Relaxed structures from a DFT study of interstitial Zr at the Frank partial of interstitial type in Si (Fd-3m)

They can include metastable forms and reference structures, such as a clean host or a free molecule. Learned potentials proposed many of the starting structures, and made any amorphous part.

The defect in the dipole's cell (Si624Zr, charge +1, net moment 1 μB), relaxed in r2SCAN:
625
Lattice="20.0514 -20.3168 -0.0005 20.2121 20.3168 -0.0013 0 0 15.3992" pbc="T T T"
Si 25.361 -12.387 0.018
Si 18.645 -9.759 0.019
Si 14.113 -9.167 0.006
Si 20.894 -9.01 0.036
Si 14.13 -6.774 0.042
Si 25.555 6.794 0.033
Si 18.8 9.017 0.035
Si 25.576 9.184 -0.001
Si 21.047 9.769 0.014
Si 14.35 12.389 0.015
Si 25.374 -10.042 0.053
Si 27.663 -9.513 0.094
Si 27.66 -7.126 0.103
Si 20.914 -6.659 0.072
Si 29.944 -6.583 0.124
Si 23.192 -5.969 0.088
Si 16.364 -5.9 0.065
Si 23.216 -3.591 0.119
Si 16.375 -3.52 0.113
Si 25.489 -2.863 0.122
Si 11.797 -2.813 0.119
Si 18.652 -2.738 0.119
Si 21.027 2.752 0.116
Si 27.848 2.876 0.073
Si 23.304 3.536 0.103
Si 16.447 3.602 0.132
Si 23.322 5.915 0.057
Si 16.493 5.977 0.093
Si 9.776 6.564 0.128
Si 18.771 6.667 0.072
Si 12.041 7.14 0.113
Si 12.041 9.521 0.095
Si 14.326 10.046 0.053
Si 29.89 -4.185 0.154
Si 18.701 -0.366 0.181
Si 25.457 -0.44 0.217
Si 20.973 0.38 0.174
Si 14.162 2.893 0.162
Si 9.757 4.166 0.174
Si 27.665 0.399 0.309
Si 14.171 0.472 0.274
Si 11.912 -0.296 0.423
Si 8.304 -1.339 1.476
Si 6.017 -1.136 1.602
Si 33.633 1.175 1.649
Si 31.334 1.347 1.555
Zr 31.037 -2.041 1.742
Si 33.815 -1.086 1.679
Si 5.956 1.126 1.66
Si 3.847 1.959 1.746
Si 22.098 18.349 1.739
Si 19.758 -19.145 1.762
Si 17.564 -15.993 1.847
Si 6.388 -4.769 1.842
Si 8.505 -3.636 1.841
Si 35.895 -1.972 1.77
Si 37.825 1.983 1.75
Si 33.309 4.794 1.847
Si 22.137 16.008 1.838
Si 19.952 19.16 1.761
Si 24.12 -16.058 1.873
Si 19.758 -15.202 1.861
Si 13.081 -13.198 1.875
Si 26.443 -13.248 1.943
Si 19.753 -12.871 1.901
Si 15.265 -12.227 1.894
Si 21.988 -12.145 1.92
Si 15.272 -9.871 1.928
Si 10.807 -9.576 1.894
Si 17.5 -9.016 1.947
Si 10.854 -7.197 1.889
Si 33.376 -4.778 1.893
Si 35.656 -4.267 1.861
Si 31.191 3.67 1.862
Si 6.363 4.743 1.899
Si 28.837 7.21 1.891
Si 22.194 9.031 1.942
Si 28.886 9.59 1.892
Si 24.421 9.89 1.922
Si 17.714 12.148 1.919
Si 24.432 12.247 1.886
Si 19.946 12.881 1.897
Si 26.615 13.222 1.867
Si 19.944 15.212 1.857
Si 28.741 -10.435 2.025
Si 22.005 -9.811 1.958
Si 24.28 -9.187 1.98
Si 31.02 -7.506 2.041
Si 24.292 -6.828 2.009
Si 17.515 -6.655 1.986
Si 26.572 -6.217 2.032
Si 12.975 -6.033 1.971
Si 19.777 -5.88 2.001
Si 12.963 -3.596 2.034
Si 19.804 -3.517 2.04
Si 15.223 -2.737 2.045
Si 24.459 2.756 2.034
Si 19.877 3.529 2.039
Si 26.716 3.623 2.019
Si 19.912 5.893 2
Si 26.711 6.056 1.963
Si 13.107 6.206 2.042
Si 22.173 6.67 1.98
Si 15.387 6.822 2.016
Si 8.694 7.501 2.038
Si 15.413 9.185 1.982
Si 17.687 9.813 1.958
Si 10.959 10.433 2.025
Si 13.274 13.218 1.953
Si 26.496 -3.818 2.059
Si 22.089 -2.781 2.055
Si 22.115 -0.405 2.106
Si 17.565 0.421 2.115
Si 24.38 0.36 2.147
Si 17.59 2.797 2.06
Si 10.79 3.157 2.134
Si 13.068 3.799 2.078
Si 28.739 -3.236 2.169
Si 28.78 -0.638 2.209
Si 15.3 -0.342 2.171
Si 10.875 0.719 2.423
Si 8.827 -0.068 3.338
Si 30.791 0.109 3.448
Si 5.042 -1.928 3.55
Si 7.154 1.597 3.58
Si 34.673 1.95 3.569
Si 20.766 -18.339 3.692
Si 32.705 -1.575 3.694
Si 2.889 -1.157 3.655
Si 36.871 -1.139 3.691
Si 2.85 1.156 3.671
Si 36.824 1.174 3.665
Si 18.952 18.352 3.696
Si 20.835 -15.996 3.782
Si 23.052 -15.258 3.801
Si 16.471 -15.224 3.777
Si 16.432 -12.902 3.815
Si 23.082 -12.943 3.842
Si 18.645 -12.096 3.83
Si 11.954 -10.23 3.821
Si 9.707 -6.543 3.804
Si 5.186 -4.217 3.758
Si 9.727 -4.152 3.788
Si 32.308 -3.884 3.805
Si 7.444 3.883 3.82
Si 29.963 4.178 3.801
Si 34.513 4.24 3.764
Si 29.986 6.566 3.811
Si 32.122 7.723 3.803
Si 25.577 9.183 3.85
Si 27.739 10.247 3.818
Si 21.055 12.11 3.826
Si 27.785 12.612 3.796
Si 16.628 12.948 3.845
Si 23.266 12.92 3.808
Si 23.23 15.241 3.768
Si 16.655 15.261 3.803
Si 18.869 16.01 3.779
Si 25.362 -12.385 3.869
Si 25.378 -10.039 3.904
Si 18.648 -9.756 3.869
Si 27.665 -9.506 3.946
Si 14.115 -9.164 3.856
Si 20.897 -9.007 3.887
Si 14.131 -6.772 3.893
Si 20.92 -6.655 3.923
Si 23.2 -5.965 3.94
Si 16.365 -5.899 3.915
Si 23.324 5.915 3.908
Si 16.493 5.977 3.944
Si 18.771 6.667 3.922
Si 25.557 6.792 3.886
Si 18.8 9.017 3.886
Si 21.047 9.77 3.864
Si 14.326 10.041 3.91
Si 14.354 12.381 3.883
Si 27.666 -7.117 3.959
Si 29.947 -6.559 3.972
Si 29.939 -4.15 4.005
Si 23.228 -3.587 3.98
Si 16.377 -3.519 3.963
Si 25.508 -2.866 4.017
Si 11.796 -2.814 3.968
Si 18.653 -2.737 3.97
Si 18.705 -0.365 4.032
Si 20.98 0.38 4.026
Si 21.031 2.752 3.966
Si 27.894 2.844 3.95
Si 14.161 2.893 4.012
Si 23.307 3.535 3.954
Si 16.447 3.602 3.982
Si 9.756 4.166 4.024
Si 9.775 6.563 3.978
Si 12.04 7.139 3.965
Si 12.04 9.52 3.95
Si 25.561 -0.442 4.075
Si 14.17 0.472 4.123
Si 27.862 0.326 4.185
Si 11.911 -0.296 4.273
Si 8.304 -1.339 5.325
Si 31.453 1.363 5.397
Si 6.017 -1.135 5.453
Si 5.955 1.126 5.511
Si 33.732 1.188 5.499
Si 19.754 -19.144 5.614
Si 35.884 -1.96 5.614
Si 33.799 -1.068 5.64
Si 3.846 1.958 5.598
Si 37.82 1.984 5.604
Si 22.101 18.35 5.591
Si 19.956 19.162 5.616
Si 24.119 -16.059 5.723
Si 17.563 -15.99 5.698
Si 19.759 -15.2 5.712
Si 13.083 -13.202 5.725
Si 15.267 -12.228 5.744
Si 10.807 -9.575 5.745
Si 10.854 -7.196 5.739
Si 6.388 -4.77 5.692
Si 35.627 -4.255 5.719
Si 8.505 -3.636 5.691
Si 31.195 3.665 5.7
Si 6.362 4.742 5.748
Si 33.313 4.79 5.701
Si 28.835 7.215 5.744
Si 28.885 9.593 5.744
Si 24.433 12.246 5.737
Si 19.945 12.882 5.748
Si 26.616 13.22 5.718
Si 19.942 15.212 5.707
Si 22.135 16.009 5.687
Si 26.442 -13.249 5.793
Si 19.756 -12.869 5.751
Si 21.99 -12.14 5.77
Si 15.272 -9.871 5.778
Si 22.011 -9.805 5.808
Si 24.287 -9.177 5.83
Si 17.501 -9.016 5.797
Si 17.516 -6.655 5.835
Si 12.975 -6.033 5.821
Si 33.333 -4.754 5.764
Si 19.913 5.893 5.849
Si 26.714 6.052 5.813
Si 22.174 6.67 5.83
Si 22.194 9.031 5.792
Si 15.413 9.182 5.837
Si 17.686 9.814 5.809
Si 24.422 9.89 5.772
Si 17.714 12.148 5.773
Si 13.258 13.239 5.801
Si 28.739 -10.437 5.875
Si 31.006 -7.499 5.891
Si 24.309 -6.813 5.861
Si 26.59 -6.192 5.886
Si 19.779 -5.879 5.851
Si 26.626 -3.786 5.916
Si 12.963 -3.596 5.883
Si 19.805 -3.516 5.891
Si 22.091 -2.782 5.907
Si 15.222 -2.737 5.895
Si 22.137 -0.407 5.947
Si 17.59 2.798 5.909
Si 24.466 2.754 5.883
Si 19.877 3.53 5.887
Si 26.723 3.616 5.868
Si 13.067 3.799 5.928
Si 13.106 6.205 5.893
Si 15.387 6.821 5.868
Si 8.693 7.499 5.887
Si 10.955 10.439 5.878
Si 28.903 -3.129 5.968
Si 15.299 -0.342 6.02
Si 17.563 0.421 5.962
Si 24.414 0.357 5.984
Si 10.789 3.157 5.983
Si 28.844 -0.694 6.226
Si 10.874 0.719 6.272
Si 8.827 -0.068 7.188
Si 30.863 0.082 7.228
Si 5.043 -1.927 7.401
Si 7.154 1.597 7.431
Si 20.761 -18.34 7.545
Si 32.518 -1.592 7.478
Si 2.89 -1.156 7.507
Si 36.866 -1.142 7.541
Si 2.847 1.156 7.523
Si 36.828 1.173 7.526
Si 34.684 1.963 7.454
Si 18.948 18.352 7.545
Si 20.833 -15.998 7.633
Si 16.473 -15.22 7.629
Si 5.185 -4.216 7.608
Si 9.727 -4.152 7.638
Si 29.963 4.163 7.647
Si 34.515 4.25 7.624
Si 27.786 12.61 7.648
Si 23.229 15.243 7.617
Si 16.647 15.267 7.65
Si 18.864 16.01 7.626
Si 23.049 -15.26 7.651
Si 16.434 -12.9 7.666
Si 23.078 -12.946 7.692
Si 25.358 -12.39 7.718
Si 18.646 -12.094 7.681
Si 11.953 -10.234 7.671
Si 18.649 -9.755 7.718
Si 14.114 -9.166 7.706
Si 20.898 -9.006 7.736
Si 14.131 -6.774 7.742
Si 9.707 -6.543 7.655
Si 32.24 -3.881 7.672
Si 7.444 3.883 7.67
Si 29.986 6.555 7.656
Si 25.558 6.79 7.734
Si 32.121 7.718 7.653
Si 18.799 9.018 7.735
Si 25.578 9.182 7.699
Si 21.046 9.77 7.713
Si 27.741 10.245 7.671
Si 21.055 12.11 7.676
Si 14.344 12.391 7.727
Si 23.265 12.922 7.657
Si 16.621 12.953 7.693
Si 25.371 -10.046 7.753
Si 27.655 -9.517 7.795
Si 27.651 -7.134 7.808
Si 20.921 -6.656 7.772
Si 29.915 -6.555 7.823
Si 23.2 -5.966 7.789
Si 16.365 -5.9 7.764
Si 23.24 -3.591 7.824
Si 16.375 -3.52 7.812
Si 25.526 -2.878 7.848
Si 11.796 -2.814 7.818
Si 18.652 -2.738 7.819
Si 21.031 2.75 7.814
Si 27.889 2.831 7.802
Si 23.308 3.533 7.8
Si 16.446 3.602 7.831
Si 23.324 5.913 7.757
Si 16.492 5.977 7.795
Si 9.775 6.563 7.827
Si 18.77 6.668 7.771
Si 12.039 7.141 7.815
Si 12.038 9.522 7.799
Si 14.323 10.049 7.758
Si 29.926 -4.156 7.862
Si 25.521 -0.457 7.947
Si 18.707 -0.366 7.874
Si 20.984 0.378 7.864
Si 14.16 2.893 7.861
Si 9.756 4.166 7.874
Si 14.169 0.471 7.972
Si 11.91 -0.296 8.122
Si 27.784 0.311 8.085
Si 8.305 -1.339 9.175
Si 31.383 1.347 9.226
Si 6.018 -1.135 9.303
Si 33.67 1.149 9.331
Si 33.748 -1.112 9.381
Si 5.954 1.126 9.361
Si 3.845 1.958 9.448
Si 22.099 18.35 9.441
Si 19.754 -19.145 9.47
Si 17.562 -15.992 9.549
Si 6.389 -4.768 9.541
Si 8.505 -3.635 9.54
Si 35.854 -1.95 9.458
Si 37.82 1.982 9.463
Si 22.135 16.008 9.536
Si 19.954 19.161 9.464
Si 24.119 -16.059 9.573
Si 19.757 -15.201 9.563
Si 13.078 -13.206 9.577
Si 26.441 -13.25 9.642
Si 19.754 -12.87 9.602
Si 15.262 -12.232 9.594
Si 21.988 -12.142 9.62
Si 15.271 -9.875 9.628
Si 10.807 -9.579 9.595
Si 17.499 -9.018 9.647
Si 10.854 -7.199 9.589
Si 33.333 -4.739 9.597
Si 35.627 -4.249 9.571
Si 31.185 3.649 9.552
Si 6.362 4.742 9.598
Si 33.303 4.785 9.555
Si 28.841 7.2 9.596
Si 22.193 9.032 9.64
Si 28.888 9.582 9.595
Si 24.419 9.894 9.618
Si 17.712 12.15 9.619
Si 24.432 12.249 9.584
Si 19.944 12.882 9.597
Si 26.615 13.223 9.567
Si 13.251 13.253 9.645
Si 19.942 15.213 9.554
Si 28.738 -10.439 9.724
Si 22.008 -9.807 9.659
Si 24.283 -9.18 9.68
Si 30.998 -7.491 9.733
Si 24.303 -6.817 9.712
Si 17.515 -6.657 9.685
Si 26.582 -6.198 9.735
Si 12.974 -6.034 9.671
Si 19.777 -5.882 9.7
Si 12.962 -3.597 9.733
Si 19.804 -3.519 9.738
Si 22.091 -2.786 9.75
Si 15.221 -2.738 9.744
Si 24.458 2.752 9.732
Si 19.875 3.529 9.734
Si 26.718 3.612 9.716
Si 19.911 5.892 9.697
Si 26.713 6.049 9.662
Si 13.106 6.205 9.742
Si 22.172 6.671 9.676
Si 15.386 6.824 9.717
Si 8.693 7.499 9.737
Si 15.411 9.187 9.684
Si 17.686 9.815 9.657
Si 10.953 10.445 9.725
Si 26.613 -3.79 9.766
Si 28.89 -3.143 9.823
Si 22.111 -0.41 9.797
Si 17.562 0.42 9.807
Si 24.373 0.356 9.837
Si 17.589 2.796 9.757
Si 10.79 3.157 9.833
Si 13.068 3.798 9.777
Si 15.298 -0.342 9.867
Si 28.804 -0.703 10.105
Si 10.876 0.719 10.122
Si 8.829 -0.068 11.038
Si 30.835 0.071 11.091
Si 5.043 -1.927 11.25
Si 32.512 -1.59 11.271
Si 7.156 1.597 11.279
Si 34.635 1.936 11.284
Si 20.763 -18.34 11.398
Si 2.889 -1.157 11.356
Si 36.856 -1.141 11.379
Si 2.849 1.156 11.375
Si 36.796 1.172 11.372
Si 18.941 18.353 11.391
Si 20.834 -15.998 11.482
Si 23.05 -15.26 11.501
Si 16.463 -15.23 11.479
Si 16.427 -12.908 11.516
Si 23.078 -12.947 11.542
Si 18.641 -12.1 11.53
Si 11.953 -10.237 11.522
Si 9.707 -6.543 11.504
Si 5.186 -4.217 11.457
Si 9.727 -4.152 11.488
Si 32.233 -3.874 11.51
Si 7.445 3.883 11.519
Si 29.966 4.141 11.507
Si 34.504 4.229 11.471
Si 29.99 6.54 11.515
Si 32.118 7.714 11.505
Si 25.575 9.189 11.544
Si 27.74 10.246 11.517
Si 21.055 12.11 11.524
Si 27.786 12.611 11.496
Si 23.266 12.92 11.507
Si 16.621 12.954 11.54
Si 23.231 15.241 11.465
Si 16.655 15.266 11.492
Si 18.869 16.011 11.476
Si 25.357 -12.391 11.568
Si 25.37 -10.047 11.603
Si 18.645 -9.76 11.568
Si 27.655 -9.519 11.644
Si 14.113 -9.168 11.556
Si 20.894 -9.01 11.586
Si 14.13 -6.775 11.592
Si 20.916 -6.66 11.622
Si 23.194 -5.97 11.639
Si 16.363 -5.901 11.613
Si 23.299 3.537 11.647
Si 23.32 5.917 11.604
Si 16.493 5.976 11.643
Si 18.771 6.666 11.62
Si 25.55 6.801 11.575
Si 18.8 9.017 11.583
Si 12.039 9.522 11.643
Si 21.047 9.769 11.563
Si 14.322 10.054 11.607
Si 14.341 12.399 11.569
Si 27.648 -7.137 11.656
Si 29.911 -6.556 11.672
Si 29.919 -4.158 11.718
Si 23.228 -3.594 11.673
Si 16.373 -3.521 11.661
Si 25.51 -2.88 11.693
Si 11.797 -2.813 11.668
Si 18.649 -2.739 11.665
Si 18.695 -0.367 11.724
Si 20.964 0.379 11.712
Si 21.024 2.751 11.661
Si 27.875 2.832 11.653
Si 14.162 2.892 11.711
Si 16.447 3.601 11.681
Si 9.757 4.166 11.724
Si 9.776 6.563 11.676
Si 12.04 7.14 11.662
Si 25.484 -0.458 11.787
Si 14.172 0.471 11.822
Si 27.73 0.318 11.934
Si 11.912 -0.296 11.972
Si 8.306 -1.339 13.025
Si 33.771 -1.1 13.15
Si 31.356 1.268 13.144
Si 6.019 -1.136 13.153
Si 5.959 1.126 13.211
Si 33.652 1.161 13.2
Si 19.742 -19.145 13.316
Si 35.869 -1.954 13.309
Si 3.85 1.958 13.297
Si 37.803 1.979 13.306
Si 22.096 18.35 13.289
Si 19.95 19.162 13.31
Si 24.12 -16.058 13.422
Si 17.561 -15.995 13.397
Si 19.756 -15.203 13.411
Si 13.073 -13.221 13.426
Si 15.257 -12.239 13.444
Si 10.806 -9.576 13.444
Si 10.854 -7.197 13.439
Si 6.388 -4.77 13.391
Si 33.351 -4.732 13.414
Si 35.645 -4.251 13.418
Si 8.505 -3.636 13.39
Si 31.178 3.6 13.418
Si 6.364 4.742 13.448
Si 33.29 4.764 13.402
Si 28.836 7.209 13.44
Si 28.886 9.588 13.441
Si 24.432 12.247 13.435
Si 19.946 12.881 13.445
Si 26.616 13.221 13.416
Si 19.948 15.212 13.401
Si 22.139 16.008 13.385
Si 26.443 -13.249 13.492
Si 19.752 -12.872 13.451
Si 21.987 -12.144 13.47
Si 15.268 -9.88 13.478
Si 22.006 -9.809 13.508
Si 24.281 -9.183 13.529
Si 17.496 -9.022 13.496
Si 17.512 -6.66 13.534
Si 12.975 -6.033 13.52
Si 19.773 -5.884 13.549
Si 26.698 3.646 13.548
Si 19.912 5.892 13.548
Si 26.702 6.069 13.5
Si 22.173 6.67 13.528
Si 22.194 9.032 13.491
Si 15.413 9.184 13.529
Si 17.687 9.813 13.505
Si 24.421 9.89 13.47
Si 17.714 12.147 13.465
Si 13.254 13.254 13.496
Si 28.74 -10.438 13.572
Si 31.005 -7.501 13.572
Si 24.299 -6.821 13.561
Si 26.578 -6.201 13.581
Si 26.595 -3.797 13.609
Si 12.963 -3.596 13.583
Si 19.796 -3.52 13.586
Si 22.078 -2.785 13.595
Si 15.223 -2.738 13.594
Si 22.09 -0.409 13.642
Si 17.59 2.797 13.608
Si 24.447 2.758 13.576
Si 19.876 3.529 13.586
Si 13.068 3.799 13.627
Si 13.107 6.205 13.59
Si 15.387 6.822 13.564
Si 8.695 7.499 13.586
Si 10.957 10.437 13.572
Si 28.862 -3.137 13.67
Si 15.299 -0.342 13.72
Si 17.564 0.421 13.662
Si 24.341 0.36 13.674
Si 10.79 3.157 13.683
Si 28.745 -0.692 13.92
Si 10.877 0.719 13.972
Si 8.829 -0.068 14.888
Si 30.752 -0.022 15.032
Si 5.042 -1.928 15.099
Si 32.665 -1.602 15.1
Si 7.157 1.597 15.13
Si 34.643 1.941 15.144
Si 20.764 -18.34 15.239
Si 2.889 -1.157 15.204
Si 36.857 -1.141 15.235
Si 2.85 1.156 15.219
Si 36.801 1.172 15.227
Si 18.943 18.354 15.24
Si 20.835 -15.998 15.331
Si 16.468 -15.228 15.327
Si 5.185 -4.217 15.307
Si 9.727 -4.152 15.338
Si 29.955 4.159 15.349
Si 34.509 4.234 15.314
Si 27.785 12.611 15.346
Si 23.23 15.241 15.317
Si 16.669 15.259 15.338
Si 18.878 16.011 15.323
Si 23.051 -15.259 15.35
Si 16.429 -12.906 15.365
Si 23.08 -12.944 15.391
Si 18.642 -12.099 15.379
Si 11.952 -10.234 15.369
Si 9.706 -6.542 15.354
Si 32.265 -3.941 15.371
Si 7.445 3.883 15.37
Si 29.985 6.552 15.358
Si 32.118 7.718 15.351
Si 27.739 10.247 15.367
Si 21.055 12.11 15.374
Si 16.627 12.947 15.388
Si 23.266 12.92 15.357
